First-principles data

Q: What does PBEsol give for LiAu₂BiCl₆ [R3̄]?
A: The conduction-band effective mass is 0.55 m0.

Task: estimate the r2SCAN result for B₂NP [P4̄m2].
Answer: conduction-band effective mass 0.31 m0

Task: estimate the SG4 result for CsInSe₂ [I4̄m2].
Answer: conduction-band effective mass 0.17 m0

Q: What does r2SCAN give for ordered Cs₀.₅Rb₀.₅Li₂As [Pmm2]?
A: The conduction-band effective mass is 0.26 m0.